Computed values

| crystal | symmetry | case | theory | calculated E_gap [eV] | expt. |
|---|---|---|---|---|---|
| AlB2N2P(100) slab | I-4m2 | 7.4 Å film | HSE06 | 0.98 | - |
| SnTiSe2Te2 | P2/m | - | HSE03+SOC | 0.00 | - |
| Y4CSn2(100) slab | I4/mmm | 11.8 Å film | HSE06 | 0.00 | - |
| Pd2Ca5(001) slab | C2/c | 11.3 Å film | r2SCAN-L | 0.00 | - |
| α-Rb2Te | Pnma | (010) surface, 5.5 Å film | HSE06 | 2.03 | bulk Rb2Te (phase not stated): band gap 3.3 eV |
| Co5Fe | - | (010) film, about 10 Å thick, with Pt for the outermost Co | HSE06 | 0.00 | - |
| AuMoZr2(110) slab | P4/mmm | 7.2 Å film | SCAN+rVV10 | 0.00 | - |
| ZnCu2Au(110) slab | Pmmm | 13.1 Å film | HSE06 | 0.00 | - |
| InNi2TiZrSb | Fdd2 | - | r2SCAN+rVV10 | 0.55 | - |
| RuV8(110) slab | I4/mmm | 12.6 Å film | HSE06 | 0.00 | - |
| Mn2GeBr6 | C2/m | - | HSE06 | 3.60 | - |
| Ca2Mg4Zn | R-3m | (0001) surface, 7.4 Å film | HSEsol | 0.00 | - |